At the DFT-HSE06 level, amorphous ternary Ga-Zn-O oxide, Ga:Zn = 2:1 by atom count (remark: a learned potential made the glass; not checked against measurements) shows a mean m*$_e$ (electron effective mass) of 0.303 m₀.
At the DFT-HSE06 level, amorphous In-Ga-Zn-O (In:Ga:Zn = 2:2:1) (remark: a learned potential made the glass; not checked against measurements) shows a mean m*$_e$ (electron effective mass) of 0.262 m₀.
According to DFT-r2SCAN, amorphous InGaZnO4 of low density (5.24 g/cm³) (remark: a learned potential made the glass; not checked against measurements) has a mean m*$_e$ (electron effective mass) of 0.273 m₀.
At the DFT-r2SCAN level, amorphous ternary In-Sc-O oxide, In:Sc = 5:1 by atom count (remark: a learned potential made the glass; not checked against measurements) shows a mean m*$_e$ (electron effective mass) of 0.254 m₀, a high-frequency relative permittivity (ε$_∞$) of 4.48 and a density of 6.45 g/cm³.
According to DFT-r2SCAN, amorphous ternary In-Mg-O oxide, In:Mg = 5:1 by atom count (remark: a learned potential made the glass; not checked against measurements) has a mean m*$_e$ (electron effective mass) of 0.211 m₀, a high-frequency relative permittivity (ε$_∞$) of 4.36 and a density of 6.47 g/cm³.
At the DFT-r2SCAN level, amorphous ternary In-W-O oxide, In:W = 14:1 by atom count (remark: a learned potential made the glass; not checked against measurements) shows a mean m*$_e$ (electron effective mass) of 0.228 m₀, a high-frequency relative permittivity (ε$_∞$) of 4.60 and a density of 7.04 g/cm³.
At the TASK level, amorphous ternary In-Sn-O oxide, In:Sn = 1:1 by atom count (remark: a learned potential made the glass; not checked against measurements) shows a mean m*$_e$ (electron effective mass) of 0.250 m₀.
According to TASK, amorphous In-Ga-Zn-O (In:Ga:Zn = 1:3:6) (remark: a learned potential made the glass; not checked against measurements) has a mean m*$_e$ (electron effective mass) of 0.308 m₀.
According to DFT-r2SCAN, amorphous ternary In-Si-O oxide, In:Si = 14:1 by atom count (remark: a learned potential made the glass; not checked against measurements) has a mean m*$_e$ (electron effective mass) of 0.203 m₀, a high-frequency relative permittivity (ε$_∞$) of 4.40 and a density of 6.66 g/cm³.
At the TASK level, amorphous ternary In-Hf-O oxide, In:Hf = 5:1 by atom count (remark: a learned potential made the glass; not checked against measurements) shows a mean m*$_e$ (electron effective mass) of 0.298 m₀.
According to DFT-r2SCAN, amorphous Al-Sn-Zn-O (Al:Sn:Zn = 1:2:4) (remark: a learned potential made the glass; not checked against measurements) has a mean m*$_e$ (electron effective mass) of 0.271 m₀, a high-frequency relative permittivity (ε$_∞$) of 3.89 and a density of 5.56 g/cm³.
According to DFT-HSE06, amorphous In-Ga-Zn-O (In:Ga:Zn = 5:1:3) (remark: a learned potential made the glass; not checked against measurements) has a mean m*$_e$ (electron effective mass) of 0.233 m₀.
According to DFT-r2SCAN, amorphous Ga2O3 (remark: a learned potential made the glass; not checked against measurements) has a mean m*$_e$ (electron effective mass) of 0.284 m₀.
At the DFT-r2SCAN level, amorphous In-Ga-Zn oxide (In:Ga:Zn = 4:2:3) (remark: a learned potential made the glass; not checked against measurements) shows a mean m*$_e$ (electron effective mass) of 0.220 m₀.
At the DFT-r2SCAN level, amorphous ternary In-Zn-O oxide, In:Zn = 5:1 by atom count (remark: a learned potential made the glass; not checked against measurements) shows a mean m*$_e$ (electron effective mass) of 0.191 m₀.
According to TASK, amorphous In-Ga-Zn-O (In:Ga:Zn = 2:3:1) (remark: a learned potential made the glass; not checked against measurements) has a mean m*$_e$ (electron effective mass) of 0.302 m₀.